[r2SCAN meta-GGA] tetragonal Mn₃CAs (space group P4̄m2): volumetric mass density = 6.19 g/cm3, E_compound − E_competing phases = 122 meV per atom, cohesion energy = 4.16 eV per atom, electronic density of states at the Fermi level N(EF) = 0.49 per eV per atom
[r2SCAN meta-GGA] (101̄1)-oriented hexagonal BaIn₂Ge₆As₂ surface (space group P6₃/mmc): vacuum work function = 3.81 eV
[r2SCAN meta-GGA] Na2NiCoO4 (space group P2/c), (121) surface: γ_surf = 0.75 J/m2
[HSE06 hybrid DFT] Na3Cd4SbS8 (space group P-43m): calculated min. direct gap = 1.57 eV, calculated Eg^SOC = 1.55 eV
[r²SCAN+rVV10] MgTi2Te4 (space group Fd-3m), (310) surface: γ_surf = 0.57 J/m2
[r2SCAN meta-GGA] (1 0 0)-oriented cubic Cs₂NaBiBr₆ surface (space group Fm3̄m): γ_surf = 0.18 J/m2
[r2SCAN meta-GGA] orthorhombic TaNbSi₂N₆ (space group Pmc2₁): magnetic moment per atom = 0.00 μB/atom
[r2SCAN meta-GGA] tetragonal FeScAlVN₄ (space group P4mm): largest atomic magnetic moment = 3.57 μ_B, saturation magnetisation μ_0M_s = 0.00 T, absolute spin polarisation at the Fermi level = 0.00 %, energetic preference for ferromagnetism over the lowest-lying alternative ordering = -135 meV per magnetic atom
[r²SCAN+U] hexagonal Fe₃ScRh₂O₉ (space group P6₃/mcm): calculated min. direct gap = 0.83 eV
[r²SCAN+rVV10] Sc3AsSe6 (space group C2221): magnetic moment per atom = 0.00 μB/atom
[r²SCAN+rVV10] triclinic KP₃I₄ (space group P1̄): formation enthalpy = -0.42 eV per atom
[r²SCAN+rVV10] trigonal AlWO₅ (space group P3̄): largest atomic magnetic moment = 0.55 μ_B, saturation magnetisation μ_0M_s = 0.00 T, energetic preference for ferromagnetism over the lowest-lying alternative ordering = -49 meV per magnetic atom